Calculated properties

C dangling bond (backed by three Si, a C adatom over a second-layer C) with added SH near the interface of SiO2 on the polar faces of 4H-SiC, 0.4 Å into the a-SiO2 from interface 1, (0001) Si face of 4H-SiC in contact with SiO2 by TASK (remark: one site in one model; a lower structure may be missing; the passivant also bonds to other atoms; the defect moves or rebonds away from this site; the same calculation in HSE06 missed its lab check) -> thermodynamic charge-state transition energy (+2/+1) measured from the valence band top of 4H-SiC 0.36 eV